regular C-O bond near the SiO2/4H-SiC(1-100) interface, 0.4 Å into the amorphous SiO2 from interface 1, total charge 0, reaction: C-O + H2O → C-OH + H-O by r²SCAN (remark: one path at one site in one model; may include a change elsewhere in the stack; the reactants have a lower arrangement; not checked against measurements) => energy of the initial state relative to the neutral site alone and H2O in the gas 0.39 eV